First-principles data

Task: estimate the DFT-r2SCAN result for Sr₂CuF₆ [Cmce].
Answer: highest spin magnetic moment among all atomic sites 0.749 Bohr magnetons

Task: estimate the rMS-RPBEl result for Ce₂ZnNiN [P4/mmm].
Answer: volume per atom 18 A^3/atom